Formula & Symmetry & Case & Functional & Remark & ΔH$_f$ [eV atom⁻¹] \\
\hline
HfZr2TiS8 & C222 & - & DFT-LDA & doubtful: it includes the strain energy of another functional's geometry & -1.5 \\
Co$_2$Y$_4$Mg$_3$ & #10 & - & MS-PBEl & doubtful: it includes the strain energy of another functional's geometry & -0.1 \\
Ni$_3$PtFe$_2$Co$_4$ & #99 & - & MACE-MPA-0 (machine-learned potential) & doubtful: it relaxed to a cell whose proportions differ from the given one's by over 8% & 0.0 \\
SnHfSSe$_3$ & - & isolated sheet & DFT-LDA & doubtful: it includes the strain energy of another functional's geometry & -0.8 \\
Mo$_2$TaSe$_2$Te$_4$ & #156 & - & r²SCAN & doubtful: it includes the strain energy of another functional's geometry & -0.5 \\
NiFe$_2$Nb$_3$ & #139 & - & HSE & doubtful & 0.1 \\
Nb$_3$Hf$_2$N$_4$ & #164 & - & rVV10 & doubtful: it includes the strain energy of another functional's geometry & -1.3 \\
C$_{18}$H$_{16}$N$_2$O$_4$ & #2 & - & r2SCAN+D3(BJ) & - & -0.2 \\
GaSnNi$_4$Ti$_2$ & #123 & - & PET-OMat-S (machine-learned potential) & - & -0.3 \\
Ca$_2$OS & #122 & - & GGA-PBEsol & - & -2.4 \\
Al$_4$AgCo$_3$ & #229 & - & r²SCAN & doubtful & -0.3 \\
Sn$_4$CuPt$_3$Sr$_2$ & #115 & - & GGA-PBEsol & - & -0.7 \\
NiMn$_2$Si & #139 & - & GGA-PBEsol & - & -0.4 \\
GaZnCo$_2$Ir$_2$Ti$_2$ & #115 & - & r2SCAN+rVV10 & - & -0.6 \\
PbHgSeTe & P4mm & - & rSCAN & doubtful: it includes the strain energy of another functional's geometry & -0.3 \\
AuRhMg$_4$ & #65 & - & GGA-PBEsol & - & -0.4 \\